{"formula": "monoclinic C13H17ClN4O4", "sg": "P2_1, No. 4", "xc": "r2SCAN+rVV10", "Bader partial charge averaged over C sites [e]": 0.54, "Bader partial charge averaged over H sites [e]": 0.13, "Bader partial charge averaged over O sites [e]": -1.18, "Bader partial charge averaged over N sites [e]": -1.05, "Bader partial charge averaged over Cl sites [e]": -0.31}
{"formula": "orthorhombic ZnBr2·2H2O", "sg": "Immm, No. 71", "xc": "r2SCAN+rVV10", "Bader partial charge averaged over Zn sites [e]": 1.19, "Bader partial charge averaged over O sites [e]": -1.22, "Bader partial charge averaged over H sites [e]": 0.61, "Bader partial charge averaged over Br sites [e]": -0.59}
{"formula": "monoclinic Ni2CoSi", "sg": "P2_1/m, No. 11", "xc": "r2SCAN meta-GGA", "Bader partial charge averaged over Ni sites [e]": -0.16, "Bader partial charge averaged over Co sites [e]": -0.12, "Bader partial charge averaged over Si sites [e]": 0.45}
{"formula": "tetragonal Sn4SbTe3", "sg": "I4/mmm, No. 139", "xc": "r2SCAN+rVV10", "Bader partial charge averaged over Sn sites [e]": 0.60, "Bader partial charge averaged over Sb sites [e]": -0.45, "Bader partial charge averaged over Te sites [e]": -0.65}